{"compound": "LaAuGa2", "space_group": "R-3m", "system": "+3% (0001) biaxial strain", "method": "hybrid DFT (HSE06)", "min. optical phonon freq. at Γ (imag. as negative) [cm-1]": 69.18}
{"compound": "fluorite-type silicon(IV) oxide", "method": "PET-OMAD-S (machine-learned potential)", "energy difference ΔE with respect to the P41212 phase [meV per atom]": 1126}
{"compound": "Tl2SiF6", "space_group": "Fm-3m", "system": "on the lattice of Cs2SiF6", "method": "hybrid DFT (HSE06)", "mean nearest-neighbour distance [Å]": 2.042, "average Tl-site bond length (12 nearest neighbors) [Å]": 3.226}
{"compound": "BaSr4N2O2", "space_group": "C2/m", "method": "MACE-MPA-0 (machine-learned potential)", "E_form [eV per atom]": -1.4}